compound, case, method, remark, result
bilayer of α-In2Se3-type Al2Te3 (fourfold side down) sliding from AbBcA BaAcB to AbBcA CbBaC stacking, "atomic planes listed from the bottom, A/B/C for anions and a/b/c for cations", r2SCAN+rVV10, "not checked against measurements; rough, as the gap is nearly or fully closed", change in the electrostatic potential offset (upper vacuum plateau minus lower) 19.4 mV; switchable 2D polarization (half the absolute change in out-of-plane dipole moment per unit area) 0.086 pC/m; interlayer binding energy (in AbBcA BaAcB stacking) 15.40 meV/Å²; peak interlayer shear stress (out of AbBcA BaAcB stacking) 260 MPa
"bilayer MoSSe along the AbA BcB → AbA CaC sliding path (bottom layer S-Mo-Se, top layer Se-Mo-S, read upward)", "εxx = εyy = +2%, atomic planes listed from the bottom, A/B/C for anions and a/b/c for cations", HSE06-D3(BJ) on r2SCAN+rVV10 geometries, not checked against measurements, change in the electrostatic potential offset (upper vacuum plateau minus lower) 82.7 mV; switchable 2D polarization (half the absolute change in out-of-plane dipole moment per unit area) 0.366 pC/m
"ZrSSe/HfSe₂ van der Waals bilayer sliding from AbC AbC to AbC BcA stacking, upper ZrSSe layer with Se facing HfSe₂, S facing vacuum and Zr in between", "stacking listed bottom to top, anions in uppercase, layers strained to a common in-plane lattice constant", HSE06-D3(BJ) on r2SCAN+rVV10 geometries, not checked against measurements, change in the electrostatic potential offset (upper vacuum plateau minus lower) 17.5 mV; switchable 2D polarization (half the absolute change in out-of-plane dipole moment per unit area) 0.077 pC/m